Simulation summary

compound  system  functional  specific surface energy [J/m2]
padmaite (BiPdSe)  (110) surface plane  RPBE  0.43